Calculated properties

1. K<sub>3</sub>ReN<sub>3</sub> (P2<sub>1</sub>/c): r²SCAN ΔH<sub>f</sub> -0.47 eV atom⁻¹